Calculations on Zn₄In₃HgAl₄ in I4mm, no. 107 with PBEsol yield a Voigt–Reuss–Hill shear modulus of 23.28 GPa, an isotropic Young's modulus in the Voigt–Reuss–Hill (VRH) scheme of 62.40 GPa, an enthalpy of mixing ΔH_mix from the P4/nmm end members ZnInAl and ZnHgAl of 0.655 meV per atom, a Poisson's ratio (Voigt–Reuss–Hill average) of 0.340, a speed of sound (longitudinal, polycrystalline) of 3.762 km s⁻¹ and a polycrystalline shear wave velocity of 1.851 km s⁻¹.
Calculations on Hf₂PtS₂Se₄ in P3m1, no. 156 with rVV10 yield a Voigt–Reuss–Hill shear modulus of 25.61 GPa, an isotropic Young's modulus in the Voigt–Reuss–Hill (VRH) scheme of 63.40 GPa, an elastic stiffness c11 of 129.2 GPa, an elastic stiffness c12 of 30.69 GPa and an elastic stiffness c13 of 15.60 GPa.